Computed values

DD-PBE0 on HSE06 geometries gives a magnesium-for-silicon substitution complexed with a boron-for-carbon substitution (MgSi–BC) in 4H-silicon carbide (4H polytype, charge -2, spin 1/2, on the quasi-cubic site of C and the quasi-cubic site of Si, about C3v symmetry, nucleus: C with 4 Si at 1.86 to 1.92 Å, 2.95 Å from the atom with the most spin, mean of 3 alike) a carbon-13 contact hyperfine coupling of 27.8 MHz, a ¹³C anisotropic hyperfine parameter b (A∥ = a + 2b) of 3.89 MHz and a Voronoi spin population of the atom of 0.040 electrons.
DFT-HSE06 gives Sn on C's site next to a vacancy of C in C (Fd-3m) (charge 0, spin 1, about D3d symmetry, nucleus: C with 4 C at 1.51 to 1.55 Å, 1.51 Å from the atom with the most spin, mean of 6 alike) a carbon-13 contact hyperfine coupling of -4.86 MHz, a ¹³C anisotropic hyperfine parameter b (A∥ = a + 2b) of 0.43 MHz, a Voronoi spin population of the atom of -0.001 electrons, a local s-channel spin population (PAW-sphere projection) of -0.001 electrons and a spin-up minus spin-down p occupation in the atom's PAW sphere of -0.004 electrons.